Calculated properties

We ran ωB97M-V/SMD//B3LYP-D4 on the intermediate of the Ga(OH)2(H2O)-OGa(OH)2(H2O) + H2SO4 reaction (Ga2O3 cluster model, Ga–O cleavage, in water) (3 further explicit waters, etchant at 1 mol/L, its parts already together, a path on which the metal first binds the new group; at this point: with the bond whole and a new group other than water on the metal) and found that its Wiberg bond index of the Ga–O bond to the leaving group is 0.43.